{"compound": "the aqueous cleavage of the Mo-O bond of MoO2(OH)-OMoO2OH (a cluster model of MoO3) by acid hydrolysis with H3O⁺", "system": "no further explicit waters, etchant at 1 mol/L, hydrolysis", "method": "ωB97M-V/SMD//B3LYP-D4", "remark": "this method missed its lab check; includes the metal's uptake of water; the metal may hold too few waters; with so few waters the separated reactants lie too high, so the etchant seems too reactive; forms with a further bridge, which can be much lower, were left out", "electronic energy of the pre-reaction complex with respect to the separated reactants [kJ/mol]": -46.0, "classical barrier height for Mo–O bond rupture relative to separated reactants [kJ/mol]": -0.7, "relative electronic energy of the product complex (separated reactants set to zero) [kJ/mol]": 0.9}
{"compound": "dissociation of adsorbed Ru(acac)2(CO)2 into Ru(acac)(CO)2* and acac* on ruthenium(0001) bearing an Zn precoverage of 15.7 nm⁻²", "system": "1.59 nm² cell, acac: acetylacetonate", "method": "rev-vdW-DF2", "remark": "this method missed its lab check on clean surfaces' barriers; DFT didn't follow the whole path; it binds differently on the clean surface; the clean surface's value is doubtful", "transition-state energy relative to that on the clean surface, both referenced to the gas phase [eV]": 2.74}
{"compound": "InMe3 adsorbed on Cu(100), with half a layer of Cl in fourfold hollows (c(2×2))", "system": "0.99 intact molecules per nm²", "method": "vdW-DF2", "remark": "not checked against measurements; the slab relaxes otherwise than in r2SCAN+rVV10", "E_ads (negative for stable adsorption) [eV]": -0.61}
{"compound": "amorphous Ga-Zn-O with Ga:Zn = 2:1", "system": "H atom (of a hydroxyl; nearest O at 0.990 and 1.65 Å; its O has Ga at 1.89 Å (which has 4 O), Zn at 2.09 Å (4 O), Zn at 2.45 Å (5 O)) at interstitial H (charge -1; as a hydroxyl; nearest metals Ga at 2.2 Å, Ga at 2.2 Å, Zn at 2.4 Å, Ga at 2.9 Å and Ga at 3.1 Å)", "method": "LAK on r2SCAN geometries", "remark": "such values missed their lab check, which had only other elements; a learned potential made the glass; metals trap two of the electrons", "²H C_Q [MHz]": 0.206, "EFG asymmetry parameter η": 0.13}
{"compound": "amorphous phase of InGaZnO4 (270 K/ps quench)", "system": "O atom (bonded to 3 In and 1 Ga; 3.69 Å from the defect) at an O vacancy with one H 4.0 Å away (charge +1; as H on metal; the missing O was bonded to 1 In and 2 Zn; the metals nearest to the vacant site are Zn at 1.8 Å, In at 2.2 Å, Zn at 2.3 Å, In at 2.8 Å and Ga at 3.1 Å)", "method": "r²SCAN", "remark": "such values missed their lab check; a learned potential made the glass; includes a lasting rearrangement of the glass", "NQCC C_Q for ¹⁷O [MHz]": 2.15, "EFG asymmetry parameter η": 0.51}
{"compound": "the reaction SiBr3N(CH3)2* → N(CH3)2* + SiBr3* on Si-terminated Mo5Si3(110)", "method": "optB88-vdW//rev-vdW-DF2", "remark": "the same calculation in rev-vdW-DF2 missed its lab check; only an estimate, as no saddle converged; further bonds break past the saddle; the top lies below the separated reactants or products", "energy barrier for the surface reaction from the adsorbed initial state [eV]": -0.01, "transition-state level on the energy profile, with the gas-phase reactant as zero [eV]": -0.83}
{"compound": "stepped Rh(100) surface with a single Ag adatom at a close-packed step", "method": "transition-state theory on r2SCAN+rVV10 with PBEsol's prefactor", "remark": "this method missed its lab check on barriers; the program warned about an electronic state; the slab's magnetism may be an artefact", "hopping rate per path for step descent at 25 °C [s⁻¹]": 0.20, "hopping rate per path for step descent at 100 °C [s⁻¹]": 85, "hopping rate per path for step descent at 250 °C [s⁻¹]": 86000, "hopping rate per path for step descent at 400 °C [s⁻¹]": 4e+06}
{"compound": "Mn-segregated Ru(0001)/α-quartz SiO2(0001) coincidence interface, O-terminated", "system": "most stable interstitial site, one solute atom per 0.82 nm², matched at 13:4 surface cells, rotated by 13.9°, SiO2 strained by -0.9% and -0.9%", "method": "r²SCAN", "remark": "not checked against measurements; an idealized interface, with no sites tried inside the SiO2", "dopant or impurity segregation energy, bulk Ru substitutional site as zero (negative if trapped) [eV]": -1.80}
{"compound": "α-aluminum oxide", "system": "interstitial Fe atom (Fe_i), total spin moment of 1 μB in the +3 charge state and 0 μB in the +2 charge state", "method": "r²SCAN", "remark": "the spin is unsure; a lower electronic state was found; such values missed their lab check", "emission FWHM at 0 K for electron capture in charge state +3 [eV]": 0.73}
{"compound": "second transition state in the aqueous cleavage of the Hf-N bond of Hf(NH2)3-NHHf(NH2)3 (a cluster model of a nitrogen-rich nitride of Hf) by HF2⁻", "system": "3 further explicit waters, etchant at 1 mol/L, a path on which the metal first binds the new group; at this point: H transfer", "method": "B3LYP-D4/C-PCM", "distance between the central Hf and the leaving N [Å]": 2.252, "magnitude of the imaginary wavenumber [cm^-1]": 1140}
{"compound": "Al(C2H5)2Br* → Al(C2H5)2* + Br* step on Al-terminated D0₂₃-ZrAl3(110)", "method": "RPBE//rev-vdW-DF2", "remark": "a reactant or product has no intact minimum", "energy barrier for the surface reaction from the adsorbed initial state [eV]": 0.01, "transition-state level on the energy profile, with the gas-phase reactant as zero [eV]": -0.52}
{"compound": "the reaction Co(acac)2* → Co(CH3C(O)CHC(CH2)O)(acac)* + H* on Si-terminated CoSi2(111) precovered with 16.1 Si per nm²", "system": "1.49 nm² cell, acac: acetylacetonate", "method": "harmonic transition-state theory on RPBE//rev-vdW-DF2", "remark": "may be too fast, as any rise to the separated fragments isn't counted; the reactant is unbound in this method, so this means little", "200 °C forward rate constant, log10(k/s⁻¹)": 2.4, "300 °C forward rate constant, log10(k/s⁻¹)": 4.1, "400 °C forward rate constant, log10(k/s⁻¹)": 5.3}
{"compound": "hydrogen interstitial (H_i) in amorphous In-Zn oxide with In:Zn = 1:2", "system": "sample #4 (156 atoms), Fermi level at the CBM, relative to ½H2", "method": "HSE06", "remark": "a learned potential made the glass; the activation energy is too high, to judge by measurements", "E_form,min + E_mig (long-range), charge +1 [eV]": -0.05}
{"compound": "antiferrodistortive STO", "system": "Rh replacing Ti (Rh_Ti), total spin moment of 1 μB in the 0 charge state and 0 μB in the -1 charge state", "method": "HSE06", "remark": "depends on the cell's size; may include a distortion of the host itself; such values missed their lab check", "Franck–Condon shift dFC in charge state 0, from the geometry of charge state -1 [eV]": 0.82, "SHR in charge state 0, from the geometry of charge state -1": 14, "effective phonon energy at charge 0, 0/-1 configuration coordinate [meV]": 48, "Franck–Condon shift dFC in charge state -1, from the geometry of charge state 0 [eV]": 0.85, "SHR in charge state -1, from the geometry of charge state 0": 14, "effective phonon energy at charge -1, 0/-1 configuration coordinate [meV]": 50}
{"compound": "holmium-doped ZrO2 in the polar Pca2_1 phase, Ho on 12.5% of cation sites with compensating V_O on 3.12% of O sites", "system": "stress-free, Zr28Ho4O62 SQS supercell, one configuration", "method": "r2SCAN+rVV10", "remark": "not checked against measurements; a more distorted form of the stress-free polar phase is lower", "cell length a [Å]": 5.284, "b-axis length [Å]": 5.100, "c-axis length [Å]": 5.152}
{"compound": "added W atom in a-Zr2Al2O7", "system": "total cell charge +6, mean over cells of the lowest-energy site", "method": "r²SCAN", "remark": "this method missed its lab check; a learned potential made the glass", "shortest interatomic distance from W [Å]": 1.81}
{"compound": "zircon-type hafnium silicate", "system": "Ti–La complex (Ti_Hf–La_Hf), charge +1, spin 1, about C1 symmetry, nucleus: O with 1 Si at 1.65 Å and 1 Hf at 2.08 Å, 7.05 Å from the atom with the most spin", "method": "PBEsol on HSE06 geometries", "a_iso(¹⁷O) [MHz]": -16.2, "axial component of the ¹⁷O hyperfine tensor, (A∥ − A_iso)/2 [MHz]": -33.1, "¹⁷O quadrupolar coupling constant CQ [MHz]": -6.02, "site spin magnetisation (Voronoi-cell integration) [electrons]": 0.416}
{"compound": "non-crystalline Ga2O3", "system": "O atom (bonded to 3 Ga at 1.83 to 2.01 Å) (the 3rd highest in coupling of 5 such), quenched sample no. 6, free of defects", "method": "LAK on r2SCAN geometries", "remark": "such values missed their lab check; a learned potential made the glass", "NQCC C_Q for ¹⁷O [MHz]": 5.45}
{"compound": "initially bare ZrN(100), after replacing 9.5 N per nm² by 2 O each", "system": "removal of one surface atom as Zr(g), periodic surface cell, 0.84 nm² in area", "method": "rev-vdW-DF2//r2SCAN+rVV10", "remark": "not checked against measurements; a rebuilt layer, which a real surface needn't reach; an upper bound; the slab may be too thin", "lowest removal energy found among the sites, with any ligands supplied by the surface [eV]": 8.65}
{"compound": "product complex of the gas-phase oxygen transfer MoBr4 + N2O → MoOBr4 + N2", "system": "triplet spin state", "method": "ωB97M-V//ωB97X-D3(BJ)", "remark": "not checked against measurements", "H − H(separated reactants) at 298 K [kJ/mol]": -227.3}
{"compound": "amorphous In-Zn-O with In:Zn = 5:1", "system": "O atom (bonded to 3 In and 1 Zn; 3.86 Å from the defect) at an O vacancy (charge +2; the missing O was bonded to 4 In; nearest metals In at 2.3 Å, In at 2.7 Å, In at 2.7 Å, In at 2.8 Å and In at 3.4 Å)", "method": "LAK on r2SCAN geometries", "remark": "such values missed their lab check; a learned potential made the glass", "NQCC C_Q for ¹⁷O [MHz]": 2.38}
{"compound": "clean (001) face of HfO2 in the monoclinic phase", "system": "O atom (in HO2; bonded to H and O, and to Hf of the surface; donating an H bond to O) of reacted H2O2 (split into HO2 (on Hf) and H (on O)), 0.95 nm⁻² coverage", "method": "PBEsol ΔSCF on r2SCAN+rVV10 geometries", "remark": "its lab check passed, but had no case like this; the surface is metastable, as it has a lower form; other products may be lower; less sure, as electrons probably drifted into a level that the hole pulls down", "EB(O 1s) (adsorbate-free surface E_vac = 0, calibrated to one experimental line) [eV]": 539.20, "ΔBE(O 1s) vs. the substrate peak [eV]": 3.02}
{"compound": "amorphous In-Zn-O with In:Zn = 1:3", "system": "O atom (neighbours Zn at 1.92 Å (which has 4 O), Zn at 1.95 Å (4 O), Zn at 2.02 Å (4 O), In at 2.15 Å (6 O)), non-defective cell, melt-quench realization 6, spectrum broadened by 1 eV, photon energies calibrated using the experimental ZnO peak", "method": "r2SCAN with a full core hole", "remark": "such values missed their lab check; a learned potential made the glass", "oxygen K-edge XAS onset (0.25 Mb cross-section threshold) [eV]": 532.05, "intensity-weighted mean energy of the O K-edge absorption (528–548 eV) [eV]": 538.58, "X-ray absorption peak energy Ep (O K edge, 1st of 3 peaks) [eV]": 534.6, "O K-edge photoabsorption peak location (no. 2 of 3) [eV]": 538.0, "energy of the 3rd of 3 absorption maxima at the oxygen K edge [eV]": 543.6}
{"compound": "tungsten diselenide", "system": "Se PKA, polytype 2H, knock-on atom with 3 bonds to W, 150-atom box at 0 K, r2SCAN+rVV10 cell parameters, knock-on direction roughly 3° from [10-10] and 65° away from heading toward a bonded neighbor, W atom 3.9 Å ahead lying 1.5 Å off the launch axis", "method": "r2SCAN molecular dynamics", "remark": "not checked against measurements; from the kinematics of one head-on collision with a free atom", "minimum incident Xe ion energy to transfer the threshold displacement energy (any surviving defect) [eV]": 52.3, "knock-on threshold Eth (incident electron energy, any stable defect) [keV]": 927}
{"compound": "cubic nickel monoaluminide", "space_group": "Pm-3m", "system": "ruthenium atoms randomly occupying nickel lattice sites, c = 11.8/100 per lattice site, or 24% relative to Ni sites only", "method": "r2SCAN on PBEsol geometries", "estimated relative weight of Ni states in the Fermi-level PDOS [%]": 71, "estimated relative weight of Al states in the Fermi-level PDOS [%]": 6, "estimated relative weight of Ru states in the Fermi-level PDOS [%]": 23}
{"compound": "tetragonal diplatinum silicide", "space_group": "I4/mmm", "system": "freestanding 1.29-nm-thick (001)-oriented thin film, thickness 9 atomic layers, two Si-terminated surfaces, T = 300 K, I ∥ [010]", "method": "PBEsol on rescaled r2SCAN geometries", "remark": "not checked against measurements", "ballistic conductance normalised to width [G₀/nm]": 6.67, "area-normalized ballistic conductance [×10¹⁵ S/m²]": 0.402, "ballistic G/A as a fraction of the bulk value": 0.804, "conductivity ratio σ/σ_bulk assuming equal, constant relaxation times": 0.511}
{"compound": "single S adatom on a clean TiN(111) slab terminated by Ti", "method": "r2SCAN+rVV10", "remark": "not checked against measurements; the slab's magnetism may be an artefact", "adsorption energy referenced to the isolated gas-phase atom (negative if bound) [eV]": -7.022}
{"compound": "wurtzite GaN", "space_group": "P63mc", "system": "Al on Ga's site next to Sn on Ga's site, charge +1", "method": "r²SCAN", "remark": "such values missed their lab check", "N 1s XPS binding energy shift from the pristine host (initial-state approximation, one atom 1.1 Å away from the defect center) [eV]": 0.64, "N 1s XPS binding energy shift from the pristine host (initial-state approximation, one atom 2.4 Å away from the defect center) [eV]": 0.20, "N 1s XPS binding energy shift from the pristine host (initial-state approximation, one atom 2.5 Å away from the defect center) [eV]": 0.19, "initial-state contribution to the N 1s XPS binding-energy shift from the pristine crystal, averaged over 2 atoms 2.6 Å from the defect centre [eV]": 0.79, "N 1s XPS binding energy shift from the pristine host (initial-state approximation, one atom 3.3 Å away from the defect center) [eV]": 0.09, "N 1s XPS binding energy shift from the pristine host (initial-state approximation, one atom 3.5 Å away from the defect center) [eV]": 0.80}
{"compound": "amorphous In-Ga oxide (In:Ga = 2:1)", "system": "O atom (bonded to 3 In and 1 Ga; 3.24 Å from the defect) at an O vacancy holding one H (charge +1; as H on metal; the missing O was bonded to 3 In and 1 Ga; nearest metals In at 2.2 Å, In at 2.2 Å, In at 2.2 Å, Ga at 2.3 Å and Ga at 4.0 Å)", "method": "r²SCAN", "remark": "not checked against measurements; a learned potential made the glass; without the cell's charged background, about 0.2 eV higher per unit of positive charge; with the core hole its sign may differ", "initial-state O 1s core-level binding energy shift relative to the O average in the defect-free film [eV]": 0.11, "change in the atom's initial-state O 1s binding energy on introducing the defect [eV]": 0.12}
{"compound": "cubic indium phosphide", "space_group": "F-43m", "system": "interstitial H at the In core of the 60° perfect dislocation, Burgers vector 1/2⟨110⟩, line along ⟨110⟩, glide plane (111), core structure: glide set, with a 5/7 ring and a single period, one defect per 16.7 Å of line", "method": "HSE06 on r2SCAN geometries", "remark": "the same calculation in r2SCAN missed its lab check in Si; includes the potential of a charged line, which depends on the cell", "dislocation binding energy of the defect with charge +1, positive if attractive [eV]": 0.55, "dislocation binding energy of the defect with charge -1, positive if attractive [eV]": 1.41}
{"compound": "diamond-cubic germanium", "system": "vacancy–C complex (V_Ge–C_Ge), at the measured lattice, charge -2, spin 1, about Cs symmetry, nucleus: Ge with 4 Ge at 2.46 to 2.49 Å, 7.11 Å from the atom with the most spin, mean of 2 alike", "method": "HSE06", "remark": "the isotropic part lacks core polarization", "⁷³Ge principal hyperfine coupling constant of smallest magnitude [MHz]": -3.90, "⁷³Ge principal hyperfine coupling constant of intermediate magnitude [MHz]": -4.05, "principal component of A(⁷³Ge) with the largest absolute value [MHz]": -7.32}
{"compound": "gas-phase dissociation Hf(CF3)(NMe2)3⁻ → Hf(NMe2)3⁻ + CF3", "method": "ωB97M-V//ωB97X-D3(BJ)", "remark": "not checked against measurements; the ion is at best metastable; a dipole-bound anion wouldn't show in this basis", "D(0 K) [eV]": 3.60}